First-principles data

[PBEsol on rescaled r2SCAN geometries] single F atom inserted into amorphous WN, in one cell, at the most stable site, with nearby atoms W 2.15, W 2.15, W 2.26, N 2.39, N 2.41, N 2.41 Å away, without zero-point energy (remark: not checked against measurements; a learned potential made the glass): solution energy E_sol at the lowest-energy site (per atom, referenced to F₂ gas) = -2.44 eV
[DFT-r2SCAN] an extra Cl atom in amorphous Ti42Si8N50, in one cell, at the most stable site, with nearby atoms Ti 2.45, Ti 2.47, Ti 2.49, N 2.73, N 2.75, N 2.77, Ti 3.01 Å away, without zero-point energy (remark: not checked against measurements; a most stable site has a host atom moved to another place, and a lower one may have been missed; a learned potential made the glass): solution energy E_sol at the lowest-energy site (per atom, referenced to Cl₂ gas) = -1.28 eV
[PBEsol on rescaled r2SCAN geometries] single B atom inserted into amorphous MoN, in one cell, at the most stable site, with nearby atoms N 1.45, N 1.46, N 1.47, Mo 2.47, Mo 2.47, Mo 2.48 Å away, without zero-point energy (remark: not checked against measurements; a learned potential made the glass): solution energy at the most stable site (per atom, from α-rhombohedral B) = -0.14 eV
[DFT-r2SCAN] single F atom inserted into amorphous Mo₂C, before zero-point correction, for one supercell, atom in its lowest-energy position 2.11 Å, 2.12 Å, 2.19 Å and 2.26 Å from four nearby Mo atoms (remark: not checked against measurements; a learned potential made the glass): solution energy E_sol at the lowest-energy site (per atom, referenced to F₂ gas) = -2.14 eV